Calculated properties

With rev-vdW-DF2, we obtain for CO adsorbed on Mo(110) with an O precoverage of 11.4 nm⁻² (1.75 nm² surface supercell) (remark: the layer rearranges into a higher form than its reference, and a lower one may exist; the layer has a lower arrangement that the search missed) a shortest interfacial C–Mo bond, adsorbate C to surface Mo of 2.12 Å, a shortest interfacial O–Mo bond, adsorbate O to surface Mo of 2.18 Å and an intra-adsorbate C–O bond length of 1.32 Å.